compound, symmetry, functional, remark, net magnetization [μB/atom]
KPdSb, Cmcm, DFT-r2SCAN, -, 0.0
BiGaTeO₆, P3̄1c, DFT-HSE06, -, 0.0
HfTcSb, Pnma, DFT-r2SCAN, -, 0.0
Ti4Hg2ON, P-3m1, DFT-r2SCAN, -, 0.0
YbNi₂P₂, I4/mmm, DFT-r2SCAN, -, 0.0
ScZrP, Pnma, DFT-r2SCAN, the magnetic order is undecided, 0.0
WReC, P6₃mc, DFT-r2SCAN, -, 0.0
Rb₄LiBiSe, R3m, DFT-HSE06, -, 0.0
K3Si3B2O10Br, C2, DFT-r2SCAN, -, 0.0
strontium monohydride, P3̄m1, DFT-r2SCAN, -, 0.0
GaBF₄, I4̄2m, r2SCAN+rVV10, -, 0.0
In₃SnPSe₃, P3m1, rev-vdW-DF2, -, 0.0